Computed values

monoclinic HfO2, tantalum interstitial defect, spin-polarized, total moment 0 μB at charge state +5 and 1 μB at charge state +4; DFT-r2SCAN (remark: the same atoms are lower as another defect; an unsure charge correction; the host also self-traps holes; such energies were too low in their lab check); vertical transition energy for radiative hole capture, initial charge state +4: 0.63 eV; vertical photoionisation energy for hole release from charge state +5: 2.40 eV